Calculated properties

According to HSE06-D3(BJ)//r2SCAN+rVV10, the reaction Hf(NMe2)4 → Hf(NMe2)3* + NMe2* (Hf(NMe2)4 = tetrakis(dimethylamido)hafnium) on a-InGaZnO4 with an OH site density of 6.9 sites/nm² (simulation cell cross-section 1.16 nm²) (remark: r2SCAN+rVV10 missed its lab check on barriers; crowded by its periodic images; one patch of a glass that a learned potential made; the saddle may be that of another motion; the slab has a lower form) has a transition-state energy (relative to the separated reactants) of -1.77 eV. At the r2SCAN+rVV10 level, the reaction Mo(NMe2)4 → Mo(NMe2)3* + NMe2* (Mo(NMe2)4 = tetrakis(dimethylamido)molybdenum) at a full inhibitor layer of aniline (bound by aniline → C6H6N* + ½ H2; 2.0 per nm²), less one molecule per cell, on clean (110) surface of tungsten (simulation cell cross-section 1.48 nm²) (remark: not checked against measurements) shows a transition-state energy (relative to the separated reactants) of -2.91 eV, an activation barrier (from the adsorbed state) of 0.10 eV, a shift of the transition-state energy by the inhibitor (inhibited less uninhibited surface, each at its best site) of 1.90 eV and a reaction energy (from the separated reactants to the adsorbed products) of -3.56 eV.